DFT (PBEsol) run on lithium vanadium selenide (LiVSe2) [#160] (remark: without LO-TO splitting) finished: highest optical phonon frequency at Γ = 362 cm⁻¹
r2SCAN+rVV10 run on Si2C [#119], (100) surface plane, d_slab = 6.5 Å (remark: doubtful: the k-mesh, or the interpolation on it, may be too coarse) finished: work function Φ = 4.58 eV
r2SCAN meta-GGA run on MnFe5PdNi3 [P4mm], Mo substituting for Fe (site 2 of 5), 10% Mo finished: cell parameter a = 2.593 Å, c lattice constant = 18.21 Å, mean dopant–neighbour distance over the 12 closest atoms = 2.575 Å, lattice volume change on a per-atom basis = 0.952 %
r2SCAN+rVV10 run on Mo3WSe7Te [#6], neutral Se-on-Mo antisite (next to 4 Se and 2 Te), simulation box of 24 atoms finished: average outward movement of the atoms coordinating the defect site = 0.211 Å, maximum atomic displacement in the host lattice = 0.608 Å
DFT (PBEsol) run on zinc telluride (ZnTe) [#59], (010) surface plane, d_slab = 6.6 Å finished: calculated energy band gap = 1.42 eV [observed: bulk ZnTe (cubic, F-43m): band gap = 2.25 eV (300 K)]
HSE06+D3(BJ) run on Hf4SSe4Te3 [P1], Ta substituting for Hf (next to 2 Se and 4 Te), 1 in 8 finished: N(E) within ~0.4 eV of EF = 0.214 states/eV per atom
HISS run on LaAu2AgAl2 intermetallic [#164], (11-20) surface plane, d_slab = 11.0 Å finished: work function Φ = 4.05 eV
TM run on Fr2Tl3I5 [C2/m] finished: calculated largest eigenvalue gap in the neighborhood of the Fermi level = 2.728 eV, calculated E_LUMO − E_HOMO = 2.728 eV
DFT (PBEsol) run on YZnSn intermetallic [#194], Cd substituting for Sn, 1/12 substitution (remark: doubtful) finished: substitution energy E_sub = 0.96 eV
vdW-DF2 run on iridium cobalt lead oxide (IrCoPbO6) [#149], neutral interstitial Cu atom, simulation box of 27 atoms finished: spin polarization near EF = -7.24 %, total magnetization of the cell = 3.109 Bohr magnetons, maximum site-projected spin moment = 0.399 Bohr magnetons
optB88-vdW run on CaPt4Al6 intermetallic [#187], Ge substituting for Al (5-fold site), 1/18 substitution finished: N(E) within ~0.4 eV of EF = 0.358 states/eV per atom
HSEsol run on Th2S2SeH2 [#166], atomically thin sheet, number of layers: 1 finished: calculated smallest direct gap = 3.818 eV, orientationally averaged effective hole mass (harmonic average) = 0.821 m_0
GW (G0W0 from PBEsol) run on CdMgSeTe [#160], (11-20) surface plane, d_slab = 4.4 Å finished: calculated smallest direct gap = 4.442 eV
r2SCAN meta-GGA run on Sc3As2Se [#71], (100) surface plane, d_slab = 7.6 Å finished: work function Φ = 3.67 eV
DFT (PBEsol) run on lanthanum nickel copper oxide (La2NiCuO6) [#148] (remark: without LO-TO splitting) finished: highest optical phonon frequency at Γ = 610 cm⁻¹
r2SCAN+SOC run on Ta3Ag intermetallic [#223] finished: calculated energy band gap = 0.00 eV
r2SCAN meta-GGA run on Sc6MnGa5 intermetallic [#71], Mg substituting for Sc (next to 6 Ga, 2 Mn and 6 Sc), 1/12 substitution finished: N(E) within ~0.4 eV of EF = 0.383 states/eV per atom
DFT-LDA run on AuCu5Sn4 [P1], neutral Cu vacancy (next to 2 Au, 3 Cu and 5 Sn), 30-atom cell finished: N(E) within ~0.4 eV of EF = 0.335 states/eV per atom
MACE-MPA-0 (machine-learned potential) run on Y2CN2O2 [#164], (11-20) surface plane, d_slab = 7.4 Å finished: surface energy per unit area = 0.99 J m⁻²
r2SCAN meta-GGA run on barium gold indium germanide (Ba2AuIn4Ge3) [#115], neutral vacant Ge site (4-fold site), 30-atom cell, chemical potentials of the pure elements finished: E_form = -0.08 eV
DFT (PBEsol) run on FeSi-type RuGe, Cl substituting for Ge, 1/16 substitution (remark: doubtful) finished: total magnetization of the cell = 0.350 Bohr magnetons, maximum site-projected spin moment = 0.037 Bohr magnetons
OFR2 run on InAlGa2As2Sb2 [#12] (remark: doubtful: it includes the strain energy of another functional's geometry) finished: formation enthalpy = -0.09 eV per atom
PBEsol+D3(BJ) run on cadmium bromide (CdBr2), Tl substituting for Cd in a sheet, 1/12 substitution finished: total magnetization of the cell = 1 Bohr magnetons, maximum site-projected spin moment = 0.278 Bohr magnetons
DFT (PBEsol) run on Mg2SeTe [#123] finished: elastic stiffness coefficient c33 = 112.1 GPa, elastic stiffness coefficient c44 = 34.37 GPa, ν (Hill average) = 0.229, longitudinal wave speed cL in a polycrystal = 4.798 km s⁻¹, polycrystalline transverse sound velocity = 2.846 km s⁻¹, θD^el = 329.4 K
DFT (PBEsol) run on LaYAuZn intermetallic [#216], Ag substituting for Au, 1/8 substitution finished: substitution energy E_sub = 0.99 eV
rev-vdW-DF2 run on gold antimonide (Au7Sb3) [#2], neutral Au-on-Sb antisite (10-fold site), simulation box of 30 atoms finished: N(E) within ~0.4 eV of EF = 0.384 states/eV per atom
HSE06 hybrid DFT run on Zr2TaRh intermetallic [#123], neutral Rh-on-Zr antisite, 32-atom cell, chemical potentials of the pure elements (remark: doubtful: it includes the strain energy of another functional's geometry) finished: E_form = -0.15 eV
SevenNet-l3i5 (machine-learned potential) run on Ba2Zn [I4/mcm] finished: lowest optical phonon frequency at Γ (imaginary shown as negative) = 29.12 cm⁻¹
r2SCAN meta-GGA run on WMoCr intermetallic [#156], (11-20) surface plane, d_slab = 8.6 Å finished: ⟨dNN⟩ = 2.555 Å, slab thickness d between the centres of the outermost atoms = 6.492 Å, min. internuclear distance = 2.496 Å
r2SCAN+SOC run on ScNbRuRh intermetallic [#216], neutral Ru-on-Sc antisite, 32-atom cell, chemical potentials of the pure elements finished: E_form = 1.79 eV
MACE-MPA-0 (machine-learned potential) run on Ti4MoBi [C2/m], (010) surface, 3.4 Å film finished: surface energy per unit area = 1.51 J m⁻²
DFT-LDA run on MgZnBi intermetallic, neutral Mg-on-Zn antisite in a sheet, simulation box of 24 atoms (remark: doubtful) finished: work function Φ = 4.06 eV